{"compound": "the reaction Ru(CH2CHCHCH2)(PhEt)* → Ru(CH2CHCHCH2)* + PhEt* on Ru(0001)", "system": "PhEt: ethylbenzene", "method": "rev-vdW-DF2", "remark": "this method missed its lab check", "forward barrier E_a,fwd, referenced to the adsorbed reactant [eV]": 0.12, "E_TS − E(gas-phase reactant) [eV]": -3.27}
{"compound": "a bilayer of α-In2Se3 (fourfold side up) on α-In2Se3 (fourfold side down) sliding from AbBcA BcAaB to AbBcA CaBbC stacking", "system": "sites lettered from the bottom, anions in capitals", "method": "DFT-LDA", "remark": "not checked against measurements", "a (constrained to the monolayer lattice constant a_ML) [Å]": 3.982, "peak interlayer shear stress (out of AbBcA BcAaB stacking) [MPa]": 518}
{"compound": "surface reaction between Zn(C2H5)2* and MoOF4* giving Zn(C2H5)2F* and MoOF3* on molybdenum (110)", "method": "harmonic transition-state theory on RPBE//rev-vdW-DF2", "remark": "the barrier may be too low, as DFT didn't follow the whole path", "log10 of the forward reaction rate per site in s⁻¹ at unit coverages and 200 °C": 6.8, "log10 of the forward reaction rate per site in s⁻¹ at unit coverages and 300 °C": 7.9, "log10 of the forward reaction rate per site in s⁻¹ at unit coverages and 400 °C": 8.6}
{"compound": "Ca-Ti co-doped wurtzite GaN with 16.7% Ca and 16.7% Ti on the cation sites", "system": "(0001) layer biaxially strained by -2%, one Ga32Ca8Ti8N48 quasirandom cell, no configurational averaging", "method": "r²SCAN+rVV10", "mean Z*_⊥(Ga), perpendicular to c [e]": 2.73, "mean Born dynamical charge of Ga along [0001] or [001] (c axis) [e]": 2.84, "mean Z*_⊥(Ca), perpendicular to c [e]": 2.26, "mean Born dynamical charge of Ca along [0001] or [001] (c axis) [e]": 2.34, "mean Z*_⊥(Ti), perpendicular to c [e]": 3.50, "mean Born dynamical charge of Ti along [0001] or [001] (c axis) [e]": 3.67}
{"compound": "zinc-blende SiGe", "space_group": "F-43m", "system": "Pd on Si's site, an ordered alloy, net spin 1 μB at charge -1 and 0 μB at charge -2", "method": "DD-r²SCAN", "remark": "the spin is unsure", "ε(2-/-) − E_v [eV]": 1.05, "E_c − ε(2-/-) [eV]": 0.05}
{"compound": "α-Ge", "system": "N(Ge)-H(i), minimum-energy configuration at every charge state", "method": "HSE", "remark": "unreliable, as a carrier is only weakly bound", "thermodynamic transition level ε(0/-1) relative to the valence band maximum at a hydrostatic volumetric strain of -1.5% [eV]": 0.766}
{"compound": "I/IrSi(011), Si-terminated, axes b < a < c", "system": "1.57 nm² surface supercell", "method": "rev-vdW-DF2", "remark": "not checked against measurements", "adlayer formation energy per adsorbate at 10.2/nm², with gas-phase I2 as the reference state [eV]": -1.00}
{"compound": "InGaZnO4", "space_group": "P2/m", "system": "Hf on In's site, Ga and Zn ordered in rows, charge +1, on the In site with 6 O at 2.17 to 2.23 Å, atom: Hf with 7 O at 2.07 to 2.33 Å, part of the defect", "method": "r²SCAN ΔSCF", "remark": "such values missed their lab check, which had only other elements; the frozen core may make Hf's shifts 10 to 20% too large", "Hf 4f core-level shift with respect to Hf_Ga in the +1 charge state [eV]": 0.38, "initial-state term of ΔE_B(Hf 4f) (reference: Hf on the Ga site, defect charge +1) [eV]": 0.46, "final-state contribution to the Hf 4f core-level shift relative to Hf on the Ga site in charge state +1 [eV]": -0.08}
{"compound": "Si-terminated Mo5Si3(110) with an adlayer of CH", "system": "1.01 nm² surface supercell", "method": "optB88-vdW//rev-vdW-DF2", "remark": "not checked against measurements; at best metastable in rev-vdW-DF2", "average formation energy per adsorbate at a coverage of 9.9 nm⁻², relative to gas-phase CH4 and H2 [eV]": 1.38, "average formation energy per adsorbate at a coverage of 11.9 nm⁻², relative to gas-phase CH4 and H2 [eV]": 1.60}
{"compound": "ordered Hf0.5Zr0.5O2", "space_group": "P21", "system": "Mg(Hf) center, ordered phase of the alloy", "method": "HSE", "remark": "the host's gap may be too narrow", "ε(2-/0) − E_v [eV]": 1.41, "E_c − ε(2-/0) [eV]": 4.33}
{"compound": "a-In–Ga–Zn–O with cation ratio In:Ga:Zn = 4:2:3", "system": "O atom (neighbours Zn at 1.93 Å (which has 4 O), Zn at 2.02 Å (4 O), In at 2.06 Å (5 O)), sample 1, generated by quenching, no defect introduced", "method": "LAK ΔSCF on r²SCAN geometries", "remark": "not checked against measurements; a learned potential made the glass", "oxygen 1s core-level binding energy minus its mean value in the film without defects [eV]": -0.64}
{"compound": "single gas-phase pair of neutral Zn and Nb atoms", "system": "lowest electronic state found, relative to the separated-atom limit", "method": "scalar-relativistic MP2", "remark": "not checked against measurements; less sure, as one determinant describes the pair poorly", "interatomic potential at 1.5 Å [eV]": 16.12, "interatomic potential at 1.6 Å [eV]": 10.77}
{"compound": "monoclinic ZrO2", "space_group": "P21/c", "system": "Va(O)-Va(O), minimum-energy configuration at every charge state", "method": "HSE", "remark": "not checked against measurements", "ΔE^f (q = 0, hydrostatic, ΔV/V_0 = -1.5%) [meV]": -30, "ΔE^f (q = 0, hydrostatic, ΔV/V_0 = +1.5%) [meV]": 9, "E_form(ε_biax = -2%) − E_form(ε_biax = 0), (001) plane, q = 0 [meV]": -28, "E_form(ε_biax = +2%) − E_form(ε_biax = 0), (001) plane, q = 0 [meV]": -110, "ΔE_f (q = 0) at -1% strain under uniaxial stress along [100] [meV]": 0, "ΔE_f (q = 0) at +1% strain under uniaxial stress along [100] [meV]": -9}
{"compound": "Cu2O(100) with 5.6 bridging OH per nm² (a model of copper's native oxide)", "system": "tricarbonyl(trimethylenemethane)ruthenium adsorbed on a full inhibitor layer of butanethiol (bound by BuSH + OH* → C4H9S* + H2O; 5.6 per nm²), 1.43 nm² cell, gas at 10 Pa", "method": "transition-state theory on optB88-vdW//r²SCAN+rVV10", "remark": "not checked against measurements; with estimated vibrations", "log10 of the equilibrium site occupancy (fraction of sites) by the intact molecule at 250 °C, neglecting reactions": -9.7}
{"compound": "dissociative attachment process e + NbFCl4 → Cl⁻ + NbFCl3 in the gas phase", "method": "r²SCAN-D4//ωB97X-D3(BJ)", "remark": "not checked against measurements", "thermochemical onset at 0 K [eV]": -0.25}
{"compound": "acid-assisted hydrolytic rupture of the Si–F bond in Si(SiH3)3–F (a cluster mimicking halogen-etched silicon) by the H3O⁺ ion in aqueous media", "system": "1 further explicit water, etchant at 1 mol/L, direct path with no adduct", "method": "ωB97M-V/C-PCM//B3LYP-D4", "remark": "this method missed its lab check; the change with temperature is unreliable; rough, as its top isn't a saddle; with so few waters the separated reactants lie too high, so the etchant seems too reactive", "log10 of the per-bond transition state theory rate in s⁻¹ at 80 °C in 1 M etchant": -3.3, "log10 of the per-bond transition state theory rate in s⁻¹ at 160 °C in 1 M etchant": -1.6}
{"compound": "bare (111) surface of cubic bixbyite In2O3", "system": "C atom (in C5H7O2; bonded to O and 2 C; one of 2 alike) of reacted acetylacetone (enol) (split into C5H7O2 (on In) and H (on O)), coverage 0.56 × 10¹⁴ cm⁻²", "method": "r²SCAN ΔSCF on r²SCAN+rVV10 geometries", "remark": "not checked against measurements; other products may be lower", "initial-state part of the C 1s shift (relative to C bonded to O and 2 C in gaseous Hacac, 1.31, 1.38 and 1.49 Å from its heavy neighbours) [eV]": 0.84}
{"compound": "gas-phase reaction IrF6 + NH3 → IrF5(NH2) + HF", "method": "r²SCAN-D4//PBE0-D3(BJ)", "remark": "not checked against measurements; a ground state's spin is unsure", "molar enthalpy of reaction, Δ_rH_m, at 298 K [kJ/mol]": -49.7}
{"compound": "AlN:Gd (33.3 cat%), layered hexagonal structure with the layers fixed flat", "system": "epitaxially strained to the (0001) plane of the wurtzite phase at +2% biaxial strain, single Al32Gd16N48 SQS", "method": "DFT-LDA", "remark": "not checked against measurements", "energy difference from the wurtzite film, E − E_film(wurtzite) [meV per formula unit]": 253.2}
{"compound": "surface reaction CH3CC* + O* ⟶ CH2CC* + OH* on the Co(0001) slab", "method": "RPBE//rev-vdW-DF2", "remark": "not checked against measurements", "ΔE_rxn (species adsorbed separately) [eV]": 0.70}
{"compound": "gas-phase reaction ZnCpMe → ZnCp + Me", "method": "ωB97M(2)//PBE0-D3(BJ)", "remark": "the same calculation in ωB97M-V missed its lab check", "bond dissociation enthalpy, ΔH_298 [kJ/mol]": 305.5}
{"compound": "amorphous In-Ga oxide (In:Ga = 1:1)", "system": "random O atom, defect-free", "method": "r²SCAN with a full core hole", "remark": "such values missed their lab check; a learned potential made the glass", "O K-edge XAS onset energy averaged over the 3 sites coordinated by 3 In (at a cross section of 0.25 Mb, broadened by 1 eV, aligned to the experimental ZnO peak) [eV]": 531.21, "O K-edge XANES onset at 0.25 Mb (mean of the 5 sites with 3 In and 1 Ga nearest neighbours, broadened by 1 eV, energy scale aligned to the measured ZnO peak) [eV]": 532.08, "O K-edge XANES onset at 0.25 Mb (mean of the 8 sites with 1 In and 2 Ga nearest neighbours, broadened by 1 eV, energy scale aligned to the measured ZnO peak) [eV]": 532.36, "normalized first moment of the O K-edge absorption spectrum over 528–548 eV (1 eV broadening, calibrated to the measured ZnO peak, 32-site average) [eV]": 538.53, "center of gravity of the O K-edge absorption spectrum between 528 and 548 eV (broadened by 1 eV, calibrated against the measured peak of ZnO, lowest of 32 sites) [eV]": 537.82, "O K-edge absorption centroid (528–548 eV, 1 eV broadening, calibrated to the measured ZnO peak, maximum over 32 sites) [eV]": 538.97}
{"compound": "180° domain wall on (100) in polar orthorhombic (Pca21) HfO2", "system": "tetragonal-like pattern retained with a half-cell shift of the polar layers, biaxial strain of -3% normal to the polar axis", "method": "r²SCAN", "remark": "not checked against measurements", "wall energy [mJ/m²]": 607.3, "energy barrier for collective wall migration by one step (O remains in its cation tetrahedron) [mJ/m²]": 14.1, "cross-wall polarization change (O staying in its cation tetrahedron) [μC/cm2]": 124.2}
{"compound": "Cu monomer on Ta(110) with a quarter of the first-layer atoms replaced by Ir", "method": "transition-state theory on RPBE with r²SCAN+rVV10's prefactor", "remark": "not checked against measurements; the added element's arrangement is assumed", "surface-diffusion hop rate per path, lowest-barrier direction, 25 °C [s⁻¹]": 380000, "surface-diffusion hop rate per path, lowest-barrier direction, 100 °C [s⁻¹]": 8.6e+06, "surface-diffusion hop rate per path, lowest-barrier direction, 250 °C [s⁻¹]": 2.9e+08, "surface-diffusion hop rate per path, lowest-barrier direction, 400 °C [s⁻¹]": 2.1e+09}